| Compound | Space group | Case | Theory | Result |
|---|---|---|---|---|
| tungsten carbide WC | P-6m2, No. 187 | Ta randomly substituted for W, 6% of W sites, equivalent to 2.9 per 100 total lattice sites | GGA-PBEsol | shortest Ta–Ta distance 4.06 Å; shortest Ta–W distance 2.83 Å; shortest Ta–C distance 2.20 Å; shortest W–W distance 2.82 Å; shortest W–C distance 2.17 Å; shortest C–C distance 2.78 Å |
| titanium nitride TiN | Fm-3m, No. 225 | Ta randomly substituted for Ti, 6% of Ti sites, equivalent to 2.9 per 100 total lattice sites | GGA-PBEsol | shortest Ta–Ta distance 3.01 Å; shortest Ta–Ti distance 2.98 Å; shortest Ta–N distance 2.11 Å; shortest Ti–Ti distance 2.94 Å; shortest Ti–N distance 2.07 Å; shortest N–N distance 2.95 Å |
| Cu | Fm-3m, No. 225 | Ta randomly substituted for Cu, defect-to-lattice-site ratio 12.0:100 | GGA-PBEsol | shortest Ta–Ta distance 2.56 Å; shortest Ta–Cu distance 2.54 Å; shortest Cu–Cu distance 2.43 Å |